1. orthorhombic Ca6Ga5Zn (space group Cmmm, No. 65): DFT (r2SCAN) imaginary dielectric function ε_2 (interband only) at 0.5 eV 24, imaginary dielectric function ε_2 (interband only) at 0.75 eV 11, imaginary dielectric function ε_2 (interband only) at 1 eV 10, imaginary dielectric function ε_2 (interband only) at 1.25 eV 15, imaginary dielectric function ε_2 (interband only) at 1.5 eV 18, imaginary dielectric function ε_2 (interband only) at 2 eV 11
2. LaSb2 (space group Cmce): r²SCAN+rVV10 imaginary dielectric function ε_2 (interband only) at 0.5 eV 36, imaginary dielectric function ε_2 (interband only) at 0.75 eV 25, imaginary dielectric function ε_2 (interband only) at 1 eV 15, imaginary dielectric function ε_2 (interband only) at 1.25 eV 14, imaginary dielectric function ε_2 (interband only) at 1.5 eV 12, imaginary dielectric function ε_2 (interband only) at 2 eV 11
3. orthorhombic CoNi2Y2 (space group Immm, No. 71): DFT (r2SCAN) 4d-projected electron count per Y site in the occupied bands 2.2, mean energy of the filled yttrium 4d states measured from the Fermi level -2.26 eV, 3d-projected electron count per Co site in the occupied bands 7.7, mean energy of the filled cobalt 3d states measured from the Fermi level -2.70 eV, 3d-projected electron count per Ni site in the occupied bands 8.8, mean energy of the filled nickel 3d states measured from the Fermi level -2.22 eV
4. tetragonal AsCe4S3 (space group I4/mmm, No. 139): DFT (r2SCAN) magnetic moment per atom 0.01 μB per atom
5. AgCuO2 (space group C2/m): DFT (r2SCAN) CIELAB lightness L* 62, a* value 4, b* coordinate in CIELAB colour space -3, CIELAB chroma C* 5
6. monoclinic Al6F21NaRb2 (space group C2, No. 5): hybrid DFT (HSE06) calculated band gap 9.57 eV
7. rhombohedral AuS2Sn (space group R-3m, No. 166): r²SCAN+rVV10 d_NN(Au–S) 2.26 Å, d_NN(Sn–S) 2.71 Å
8. Ti2Se (space group Pnma): DFT (r2SCAN) 3d-projected electron count per Ti site in the occupied bands 3.1, mean energy of the filled titanium 3d states measured from the Fermi level -1.73 eV, 4p-projected electron count per Se site in the occupied bands 4.5, mean energy of the filled selenium 4p states measured from the Fermi level -5.80 eV